{"formula": "LaCoC2H", "sg": "Amm2", "xc": "r2SCAN", "average volume per atom [Å³/atom]": 11.1}